First-principles data

formula; space group; system; functional; result
PtSeTe; P3m1; -; optB88-vdW; "mean density of states in a window of roughly ±0.2 eV centred on E_F 0.318 states/eV per atom; Fermi velocity averaged over the Fermi surface 4.736 10⁵ m/s"
ordered In0.6Ga0.4P0.6As0.4; Imm2; under biaxial strain of +1.5% in the (010) plane; DFT-HSE06; computed E_g 1.14 eV
Mn-Fe-Ni compound Mn3FeNi4; P4/mmm; -; DFT-PBEsol; average volume per atom 11.6 A^3/atom
Al2AsGaN2; P3m1; -; PBE+D3(BJ); enthalpy of formation -0.65 eV atom⁻¹
Fe-Co-Ni compound Fe3Co2Ni; P4/mmm; under biaxial strain of +3% in the (001) plane; PET-OMat-S (machine-learned potential); average volume per atom 11.7 A^3/atom
Ag-Cu-Sn compound Ag2CuSn; P21/m; -; DFT-PBEsol; average volume per atom 16.8 A^3/atom
ordered Hf0.75Zr0.25S2; I-42m; -; DFT-PBE; computed min. direct gap 1.240 eV
ordered Cd0.5Hg0.5I2; P-4m2; -; r²SCAN+rVV10; hole conductivity effective mass (directional harmonic mean) 0.581 m0
CaMnSO2; P4/mmm; -; DFT (LDA); "calculated density 4.155 g/cm³; average nearest-neighbor distance 2.098 Å; a-axis lattice constant 3.704 Å; c 4.634 Å; average Ca-site bond length (12 nearest neighbors) 2.850 Å"
wurtzite MgTe; P63mc; +1.5% biaxial strain in the (0001) plane, other dimensions held; optB88-vdW; effective mass of electrons 0.17 m0
Co7GeSi; P3m1; -; PET-OMat-S (machine-learned potential); average volume per atom 11.1 A^3/atom
CrFeNi2P2; P-62m; -; DFT-PBE; "a-axis lattice constant 5.817 Å; c 6.913 Å; calculated density 7.063 g/cm³; average nearest-neighbor distance 2.254 Å; minimum first-shell distance around Cr 2.356 Å; largest Cr–ligand distance in the first coordination shell 2.703 Å"
In3AlN2P2; P3m1; -; MACE-MPA-0 (machine-learned potential); average volume per atom 19.3 A^3/atom
Mg3Al2O6 (magnesium aluminum oxide); R3m; under biaxial strain of -1.6% in the (0001) plane; DFT-PBEsol; strain along the (0001) plane normal 1.065 %
ZrNbN2; P4/mmm; +2.4% biaxial strain in the (001) plane; DFT-PBE; computed E_g 0.00 eV
orthorhombic tantalum(V) nitride; -; under biaxial strain of -3.6% in the (001) plane; DFT-PBE; "largest N–ligand distance in the first coordination shell 2.254 Å; strain along the (001) plane normal 3.195 %"
Pb3Sn2ZnS6 (lead tin zinc sulfide); P4mm; P = 0.5 GPa; HSEsol; computed E_g 0.53 eV
Ba2TiSnO6 (barium titanium tin oxide); Pmm2; -; MACE-MPA-0 (machine-learned potential); average volume per atom 14.0 A^3/atom
AsBaCaLuO6; P42/mmc; -; MACE-MPA-0 (machine-learned potential); average volume per atom 13.1 A^3/atom
InGa2N3; I-4m2; +2% uniaxial strain along [001], other dimensions held; DFT (LDA); effective mass of electrons 0.08 m0
gallium nitride; -; two-dimensional structure; DFT-r2SCAN; effective mass of electrons 0.25 m0
Mo3Nb2VS12 (molybdenum niobium vanadium sulfide); -; two-dimensional structure; DFT-PBE; mean density of states in a window of roughly ±0.2 eV centred on E_F 0.484 states/eV per atom
ordered W0.5Mo0.5O3; P4mm; -; revPBE; average volume per atom 14.8 A^3/atom
ordered Hf0.5Zr0.5C; P4/mmm; -; DFT-PBEsol; mean density of states in a window of roughly ±0.2 eV centred on E_F 0.141 states/eV per atom